Relaxed structures from a DFT study of O on P's site next to Si on In's site in InP (F-43m)

They can include metastable forms, forms that only their symmetry keeps from distorting, and reference structures, such as a clean host or a free molecule. Many lattices were held, and may come from another functional. Learned potentials proposed many of the starting structures, and made any amorphous part.

A supercell with the defect (107 In, 1 O, 107 P and 1 Si atoms, charge +1, net moment 1 μB), relaxed in HSE06:
216
Lattice="0 0 17.7201 0 17.7203 0 -17.7203 0 0" pbc="T T T"
In -0.004 0.003 0.004
In -14.771 2.958 0.003
In -2.954 2.98 0.03
In -5.908 5.899 0.003
In -14.77 8.9 0.017
In -5.881 11.803 0.011
In -2.939 14.739 0.015
In -8.847 14.766 0.001
In -5.897 17.712 0.001
In -0.014 5.967 0.07
In -2.869 8.831 0.085
In -17.69 11.719 0.094
P -16.251 1.485 1.479
P -10.341 1.473 1.48
P -4.426 1.479 1.483
P -7.389 4.427 1.476
P -13.301 4.452 1.471
P -1.493 4.49 1.544
P -10.331 7.381 1.47
P -4.434 7.395 1.504
P -13.259 10.344 1.469
P -7.391 10.342 1.472
P -4.364 13.22 1.506
P -16.242 13.293 1.479
P -10.334 13.299 1.477
P -13.299 16.246 1.477
P -7.357 16.223 1.487
P -1.476 16.241 1.48
P -16.311 7.533 1.597
P -1.26 10.087 1.726
In -5.929 2.935 2.946
In -14.76 5.944 2.944
In -14.77 11.796 2.914
In -14.773 0.005 2.955
In -2.95 -0.002 2.957
In -11.824 2.958 2.952
In -0.006 2.956 2.954
In -8.868 5.901 2.952
In -3.031 5.916 3.02
In -11.792 8.862 2.951
In -5.944 8.859 2.955
In -2.869 11.728 2.983
In -8.861 11.819 2.952
In -5.868 14.73 2.954
In -17.718 14.771 2.954
In -11.832 14.758 2.952
In -8.862 17.699 2.952
Si -17.598 8.727 3.085
O -0.607 7.701 4.11
P -16.312 10.215 4.281
P -13.314 1.498 4.43
P -7.393 1.462 4.436
P -1.48 1.484 4.431
P -10.34 4.424 4.429
P -16.267 4.484 4.39
P -13.269 7.388 4.425
P -7.402 7.378 4.435
P -10.331 10.343 4.432
P -4.433 10.309 4.42
P -13.316 13.263 4.424
P -7.376 13.285 4.43
P -1.465 13.283 4.429
P -16.246 16.245 4.431
P -10.355 16.236 4.431
P -4.422 16.237 4.43
P -4.473 4.411 4.467
In -0.001 6.153 5.662
In -0.015 11.743 5.847
In -11.837 0.001 5.905
In -5.897 -0.001 5.908
In -0.003 0.002 5.903
In -8.875 2.939 5.909
In -14.796 2.991 5.897
In -2.939 2.969 5.916
In -11.806 5.905 5.909
In -5.961 5.888 5.925
In -3.03 8.791 5.896
In -14.76 8.87 5.87
In -8.868 8.862 5.913
In -11.809 11.82 5.904
In -5.908 11.81 5.914
In -14.781 14.752 5.902
In -8.857 14.771 5.906
In -2.95 14.763 5.909
P -1.444 4.585 7.229
P -16.266 7.424 7.33
P -1.494 10.268 7.323
P -16.263 13.232 7.339
P -16.258 1.5 7.367
P -10.355 1.468 7.387
P -4.417 1.484 7.384
P -13.299 4.439 7.375
P -7.412 4.409 7.404
P -4.474 7.346 7.403
P -10.34 7.384 7.39
P -13.301 10.343 7.362
P -7.389 10.337 7.386
P -10.338 13.297 7.384
P -4.426 13.283 7.38
P -13.313 16.238 7.38
P -7.376 16.245 7.386
P -1.473 16.24 7.38
In -0.018 3.038 8.775
In -14.796 5.916 8.823
In -2.939 5.898 8.844
In -2.954 11.783 8.833
In -0.002 14.737 8.834
In -14.786 0.008 8.853
In -2.946 0.002 8.863
In -5.904 2.948 8.866
In -11.829 2.953 8.86
In -8.875 5.904 8.874
In -11.824 8.862 8.855
In -5.93 8.868 8.878
In -0.007 8.86 8.857
In -14.771 11.81 8.855
In -8.865 11.818 8.866
In -11.822 14.772 8.859
In -5.902 14.764 8.864
In -8.863 17.718 8.862
P -13.307 1.477 10.336
P -7.383 1.472 10.341
P -1.46 1.52 10.293
P -16.258 4.446 10.313
P -10.355 4.426 10.346
P -4.417 4.429 10.329
P -13.313 7.383 10.316
P -1.48 7.382 10.329
P -16.251 10.335 10.329
P -10.341 10.333 10.34
P -4.426 10.33 10.334
P -13.299 13.29 10.333
P -7.377 13.287 10.343
P -1.481 13.268 10.316
P -16.261 16.236 10.319
P -10.341 16.242 10.339
P -4.42 16.24 10.341
P -7.394 7.377 10.351
In -11.819 0.002 11.811
In -0.007 0.013 11.8
In -14.786 2.96 11.805
In -8.863 2.951 11.816
In -2.946 2.95 11.812
In -11.837 5.908 11.812
In -5.897 5.905 11.814
In -0.004 5.91 11.811
In -14.773 8.859 11.808
In -8.862 8.862 11.834
In -2.951 8.856 11.815
In -11.817 11.816 11.814
In -5.897 11.812 11.821
In -0.004 11.81 11.81
In -14.777 14.773 11.808
In -8.858 14.767 11.816
In -2.945 14.757 11.814
In -5.903 17.716 11.817
P -16.26 1.494 13.297
P -10.341 1.474 13.292
P -4.42 1.473 13.293
P -13.313 4.434 13.295
P -7.376 4.427 13.289
P -1.473 4.434 13.294
P -16.246 7.382 13.289
P -10.355 7.382 13.298
P -4.422 7.383 13.297
P -13.299 10.336 13.288
P -7.357 10.327 13.311
P -1.476 10.333 13.292
P -16.252 13.29 13.287
P -10.332 13.287 13.292
P -4.411 13.277 13.307
P -13.298 16.246 13.288
P -7.377 16.238 13.295
P -1.466 16.234 13.3
In -14.777 0.005 14.76
In -2.945 -0.001 14.777
In -5.902 2.949 14.77
In -11.822 2.954 14.761
In -0.002 2.979 14.797
In -14.781 5.912 14.781
In -8.857 5.907 14.762
In -2.95 5.904 14.771
In -17.718 8.859 14.762
In -11.832 8.862 14.776
In -5.869 8.86 14.803
In -14.768 11.822 14.761
In -8.847 11.813 14.767
In -2.939 11.798 14.794
In -0.005 14.735 14.799
In -11.811 14.772 14.762
In -5.897 14.763 14.771
In -8.858 17.717 14.766
P -13.299 1.48 16.244
P -7.377 1.47 16.247
P -10.338 4.429 16.237
P -7.376 7.384 16.249
P -16.242 10.334 16.24
P -10.334 10.336 16.235
P -13.29 13.295 16.238
P -16.252 16.246 16.243
P -10.332 16.241 16.247
P -1.481 1.497 16.266
P -4.426 4.433 16.251
P -16.263 4.474 16.301
P -13.316 7.389 16.27
P -1.465 7.384 16.25
P -4.364 10.308 16.314
P -1.448 13.219 16.314
P -7.363 13.279 16.254
P -4.411 16.226 16.257
In -11.817 -0.001 17.718
In -8.864 2.947 17.716
In -11.809 5.91 17.714
In -8.861 8.861 17.715
In -11.796 11.828 17.705
In -14.768 14.772 17.711
